MnCo (R-3m) | r²SCAN+rVV10 | volume 10.1 Å³/atom
FeAlSr6O2 (Fm-3m) | PBEsol+SOC (remark: doubtful: the cell and its end members may not have kept one structure) | energy of mixing from Sr3AlO and Sr3FeO in the Pm-3m structure 5.169 meV/atom
AlB4P3As2 (R3m) | HSE06 hybrid DFT | calculated band gap 0.94 eV
HgCd2SeTe2 (C2) | r2SCAN meta-GGA | lowest optical phonon at the zone centre (negative if imaginary) 26.03 cm⁻¹ | mean lattice thermal conductivity at 300 K 0.672 W/(m K) | mean lattice thermal conductivity at 300 K with a single isotope of each element 0.674 W/(m K)
MoNbVP3 (R3), +1.6% biaxial strain in the (0001) plane, other dimensions held | r2SCAN meta-GGA | lowest optical phonon at the zone centre (negative if imaginary) 194.7 cm⁻¹
Ca2Cu3 (P-3m1) | r2SCAN meta-GGA | volume 23.7 Å³/atom
LiF (Fm-3m), -0.8% biaxial strain in the (110) plane | DFT (PBEsol) | lowest optical phonon at the zone centre (negative if imaginary) 318.9 cm⁻¹ | mean lattice thermal conductivity at 300 K 15.63 W/(m K) | mean lattice thermal conductivity at 300 K with a single isotope of each element 15.75 W/(m K) [lab value: LiF (Fm-3m): thermal conductivity = 10.4 W/(m K) (single crystal, 309 K, air grown)]
PdV (Pmma), -0.75% uniaxial strain along [100] | DFT (PBEsol) | longest distance from Pd to its first shell of neighbours 2.762 Å | mean transverse strain 0.230 %